First-principles data

## 4H-SiC (space group P63mc), C on Si's site next to Mg on Si's site, in its lowest form at each charge
DFT-HSE06 results
remark: the spin is unsure; not checked against measurements
algebraically smallest eigenvalue of Pij, the elastic dipole tensor, in the 0 charge state (positive if the crystal expands): -3.4 eV
middle principal value of the elastic dipole tensor Pij at q = 0 (positive = expands the crystal): -0.5 eV
maximum eigenvalue of the elastic dipole tensor Pij for q = 0 (positive = expansive): 15.9 eV

## rhombohedral lanthanum aluminium oxide (space group #167), Si_i, in the lowest form on its migration path
DFT-r2SCAN results
remark: rough, as the host's stress is far from linear; depends on the cell's size; a rival form or path lies close; not checked against measurements
algebraically smallest eigenvalue of Pij, the elastic dipole tensor, in the 0 charge state (positive if the crystal expands): 23.5 eV
middle principal value of the elastic dipole tensor Pij at q = 0 (positive = expands the crystal): 27.3 eV
maximum eigenvalue of the elastic dipole tensor Pij for q = 0 (positive = expansive): 35.2 eV

## sapphire (aluminum(III) oxide), Ca_Al–Zr_Al, in its lowest form at each charge
DFT-r2SCAN results
remark: the supercell may bias an open shell's anisotropy; not checked against measurements
P_min (q = -1, EF at VBM), lowest principal value of the elastic dipole tensor Pij (P > 0 for expansion): 23.8 eV
second-largest principal value of the elastic dipole tensor Pij at q = -1 with the Fermi level at the valence band edge (positive sign for expansion): 49.2 eV
largest principal value of the elastic dipole tensor in charge state -1 with the Fermi level at the VBM (positive for lattice expansion): 49.2 eV

## c-elemental silicon, S_Si–Zn_Si, in its lowest form at each charge
DFT-r2SCAN results
algebraically smallest eigenvalue of Pij, the elastic dipole tensor, in the 0 charge state (positive if the crystal expands): -0.1 eV
middle principal value of the elastic dipole tensor Pij at q = 0 (positive = expands the crystal): 0.2 eV
maximum eigenvalue of the elastic dipole tensor Pij for q = 0 (positive = expansive): 0.2 eV

## monoclinic HfO2 (space group P21/c), In on Hf's site next to Nb on Hf's site, in its lowest form at each charge
DFT-HSE06 results
remark: the supercell may bias an open shell's anisotropy; not checked against measurements
P_min (q = +1, EF at VBM), lowest principal value of the elastic dipole tensor Pij (P > 0 for expansion): -4.8 eV
second-largest principal value of the elastic dipole tensor Pij at q = +1 with the Fermi level at the valence band edge (positive sign for expansion): 1.8 eV
largest principal value of the elastic dipole tensor in charge state +1 with the Fermi level at the VBM (positive for lattice expansion): 2.7 eV

## zinc-blende gallium monoarsenide, As_Ga–Se_As, in its lowest form at each charge
DD-r2SCAN results
P_min (q = +1, EF at VBM), lowest principal value of the elastic dipole tensor Pij (P > 0 for expansion): 0.9 eV
second-largest principal value of the elastic dipole tensor Pij at q = +1 with the Fermi level at the valence band edge (positive sign for expansion): 0.9 eV
largest principal value of the elastic dipole tensor in charge state +1 with the Fermi level at the VBM (positive for lattice expansion): 15.0 eV

## cubic diamond (carbon), B_C–C_i, in its lowest form at each charge
DFT-r2SCAN results
algebraically smallest eigenvalue of Pij, the elastic dipole tensor, in the 0 charge state (positive if the crystal expands): 14.6 eV
middle principal value of the elastic dipole tensor Pij at q = 0 (positive = expands the crystal): 20.7 eV
maximum eigenvalue of the elastic dipole tensor Pij for q = 0 (positive = expansive): 63.1 eV

## zinc-blende aluminium arsenide, Cr_Al, in its lowest form at each charge
DFT-HSE06 results
remark: not checked against measurements
algebraically smallest eigenvalue of Pij, the elastic dipole tensor, in the 0 charge state (positive if the crystal expands): -1.6 eV
middle principal value of the elastic dipole tensor Pij at q = 0 (positive = expands the crystal): -1.2 eV
maximum eigenvalue of the elastic dipole tensor Pij for q = 0 (positive = expansive): 4.8 eV